We ran PBEsol on Ba2Sr2Zr2SnPbO12 (space group P-4m2) and found that its density is 6.616 g/cm³, its mean distance to the nearest neighbour is 2.232 Å, its lattice constant a is 5.875 Å, its lattice constant c is 8.365 Å, its mean distance from Sn to its 6 nearest neighbours is 2.058 Å and its mean distance from Pb to its 6 nearest neighbours is 2.124 Å.

When TaMo (space group Pm-3m) is calculated with PBEsol, the density is 14.08 g/cm³, the mean distance to the nearest neighbour is 2.768 Å, the mean distance from Mo to its 8 nearest neighbours is 2.768 Å and the mean distance from Ta to its 8 nearest neighbours is 2.768 Å.